DFT results

| Crystal | Space group | Case | Theory | Remark | Result |
|---|---|---|---|---|---|
| MnPt₃(0001) slab | P6₃/mmc | 6.7 Å film | PBEsol | doubtful | spin polarisation near the Fermi level -0.78 % |
| Y₃CoNi₂ | P4/mmm | neutral Co(Y) (next to 8 Ni), 24-atom cell | BEEF-vdW | doubtful | spin polarisation near the Fermi level -11.40 %; net spin moment of the cell 3.131 μB; largest spin moment on one atom 1.318 μB |
| SrPdAs | P6₃/mmc | Co(Pd), 1 in 8 | r²SCAN | - | spin polarisation near the Fermi level -13.58 %; net spin moment of the cell 2.634 μB; largest spin moment on one atom 1.964 μB |
| Sc₂Co₃Al | R3̄m | Cd(Al), 1 in 4 | LDA | doubtful: the result may owe much to the strain of another method's geometry | spin polarisation near the Fermi level -36.45 %; net spin moment of the cell 8.582 μB; largest spin moment on one atom 0.837 μB |
| ZrNiInSe₃ | Cmcm | Co(Ni), 1 in 6 | r2SCAN+rVV10 | doubtful: the run may have ended in a false, metastable or unconverged electronic or spin state | spin polarisation near the Fermi level -39.11 %; net spin moment of the cell 6.477 μB |
| Pd₃Cu | - | thin film exposing the (0001) face, about 9 Å thick, with Mn for the outermost Cu | HSE06 | - | spin polarisation near the Fermi level -43.56 %; largest spin moment on one atom 4.504 μB |
| VFe₄Al₃ | P4/mmm | In(Al) (site 2 of 2), 1 in 12 | PBEsol | doubtful: the average over energy may be far from the value at the Fermi level itself, and can even change the other way | spin polarisation near the Fermi level -41.43 % |
| MgVF6 | R-3 | - | r²SCAN | - | spin polarisation near the Fermi level 100 %; largest spin moment on one atom 0.870 μB |
| Ti₂Pd₂In | - | thin film exposing the (100) face, about 11 Å thick (on the ordered crystal's own axes), with Pt for the outermost Pd | HSE06 | - | spin polarisation near the Fermi level 14.56 %; largest spin moment on one atom 1.101 μB |
| MnAu₃ | - | thin film exposing the (100) face, about 8 Å thick | HSE06 | - | spin polarisation near the Fermi level -32.44 %; largest spin moment on one atom 4.637 μB |
| Ti₃VC₂ | P6₃/mmc | W(V), 1 in 8 | PBEsol | - | spin polarisation near the Fermi level 1.25 %; net spin moment of the cell 0.980 μB; largest spin moment on one atom 0.325 μB |
| Co₂NiCu₃ | P3m1 | Fe(Cu) (site 1 of 6), 16.7% Fe | PBEsol | doubtful: the cells may be in different spin or electronic states, so their differences needn't come from the stated change | spin polarisation near the Fermi level -39.67 %; net spin moment of the cell 8.867 μB |
| CrPt₇ | Fm3̄m | Fe(Pt) (next to 12 Pt), 3.57% Fe | HSE12 | doubtful: the cells may be in different spin or electronic states, so their differences needn't come from the stated change | spin polarisation near the Fermi level -14.00 %; net spin moment of the cell 30.67 μB |
| C15 HfCo₂ | Fd3̄m | Pt(Co), 1 in 16 | r²SCAN | doubtful: two programs disagree under PBEsol | spin polarisation near the Fermi level -29.75 %; net spin moment of the cell 15.87 μB; largest spin moment on one atom 1.366 μB |
| Sc₃Ir₂CoSn₃ | P6̄2m | neutral Sn(Ir), 27-atom cell | r²SCAN | - | spin polarisation near the Fermi level 0.09 %; net spin moment of the cell 0.975 μB; largest spin moment on one atom 0.888 μB |
| L12 TiPt3 | Pm-3m | Fe substituting for Ti, 1 in 8 | r²SCAN | - | spin polarisation near the Fermi level -18.85 %; net spin moment of the cell 4.647 μB; largest spin moment on one atom 3.619 μB |
| Pt₄In₇Fe | Fd3̄m | far pair | r²SCAN | doubtful | spin polarisation near the Fermi level -21.54 % |
| VPd₁₂Ag₃ | P4/mmm | neutral vanadium antisite on the Ag site (site 1 of 2), 32-atom cell | r2SCAN+D3(BJ)-ATM | - | spin polarisation near the Fermi level 19.21 %; largest spin moment on one atom 1.863 μB |
| V₅S₈ | C2/m | In(V) (site 3 of 3), 1 in 10 | optB88-vdW | - | spin polarisation near the Fermi level 56.65 %; net spin moment of the cell 15.2 μB; largest spin moment on one atom 1.986 μB |
| Mn₃Co₈Si₅ | Pm3̄m | Ni(Mn), 1 in 6 | r²SCAN | doubtful: the average over energy may be far from the value at the Fermi level itself, and can even change the other way | spin polarisation near the Fermi level 68.96 % |
| VSnS₄ | Pmn2₁ | nanosheet, 2 layers | BEEF-vdW | - | spin polarisation near the Fermi level 84.84 %; largest spin moment on one atom 1.046 μB |
| NbCo2Te3 | P21/m | sheet, 2 layers | rVV10 | doubtful: differences from other cells or methods may come from unequal k-meshes, smearings or other settings | spin polarisation near the Fermi level -41.56 % |
| Fe₂Pd₈Sb(100) slab | C2/m | 6.7 Å film | HSE03 | doubtful | spin polarisation near the Fermi level -23.48 % |
| CrPt₄Cu₃ | C2/m | Au(Cu) (next to 4 Cr and 8 Pt), 1 in 12 | PBEsol | doubtful: the average over energy may be far from the value at the Fermi level itself, and can even change the other way | spin polarisation near the Fermi level 27.77 % |
| VAl₅(101̄0) slab | P6₃22 | 4.2 Å film | HSE06 | doubtful | spin polarisation near the Fermi level -10.12 % |
| CoCu₅Al₄(010) slab | C2/m | 4.0 Å film | PBEsol | - | spin polarisation near the Fermi level -2.87 %; largest spin moment on one atom 0.606 μB |
| Pd₇Cu | Fm3̄m | Co(Cu), 1 in 4 | r²SCAN | - | spin polarisation near the Fermi level -31.06 %; largest spin moment on one atom 2.407 μB |
| CrGa2Sb2 | Ibam | (010) surface, 11.7 Å film | TASK | doubtful | spin polarisation near the Fermi level 42.03 % |
| MnNi₅Se₈ | I4̄m2 | Fe(Ni) (6-fold site), 1 in 10 | BEEF-vdW | doubtful: the run may have ended in a false, metastable or unconverged electronic or spin state | spin polarisation near the Fermi level -17.51 %; net spin moment of the cell 4.056 μB; largest spin moment on one atom 2.917 μB |
| CePt3B | Pm-3m | - | v2-sregTM | - | spin polarisation near the Fermi level 49.91 %; largest spin moment on one atom 0.741 μB |
| paramontroseite VO2 | Pnma | Ru substituting for V, 25% Ru | r²SCAN | doubtful | spin polarisation near the Fermi level 5.63 %; net spin moment of the cell 2.999 μB |
| Sc₂NbPt₉ | P4/mmm | Er(Sc), 1 in 4 | HSE06 | - | spin polarisation near the Fermi level 0.17 %; net spin moment of the cell 2.992 μB; largest spin moment on one atom 2.998 μB |